Crystal & Space group & System & Theory & Remark & Result \\
\hline
FeMo$_4$Hf$_5$ & P4/mmm & - & DFT (PBEsol) & - & volume 17.2 Å³/atom \\
Cd$_2$Cu$_2$Ba$_2$Te$_5$ & P1 & at 0.5 GPa & DFT (PBEsol) & - & computed band gap 0.62 eV \\
Cr$_2$TaCN$_2$ & P3m1 & - & PET-OMat-S (machine-learned potential) & - & shear modulus (Hill average) 203.9 GPa; Young's modulus (Hill average) 504.2 GPa; elastic constant C11 563.4 GPa; elastic constant C12 166.9 GPa; elastic constant C13 155.2 GPa; elastic constant C33 819.6 GPa \\
NiFe$_2$Zr$_3$ & I4/mmm & - & hybrid DFT (HSE06) & doubtful & formation energy -0.11 eV/atom \\